Formula  Space group  Case  Theory  ρ$_{0λ}$ along c [10⁻¹⁶ Ω m²]
Ga1 Os1 Sr2  R3m  -  r2SCAN  20.50
Au2 Cu1 In1 Sb2  P$\bar{4}$m2  cell parameters taken from AgAu$_{2}$InSb$_{2}$  PBEsol  17.09
Ag2 Ba1 P2  I4/mmm  cell parameters taken from BaCu$_{2}$P$_{2}$  r2SCAN  16.40
In2 Rh3 Ti1  P4/mmm  -  r2SCAN  10.24
Ag2 In1  R3m  -  r2SCAN+D3(BJ)-ATM  10.25
PtPdNi2Si2  P4mm  -  r2SCAN  34.93
alpha-tantalum hemicarbide  P$\bar{3}$m1  -  r2SCAN  19.77
SnTe (tin telluride)  P4$_{2}$/mmc  -  PBEsol  9.357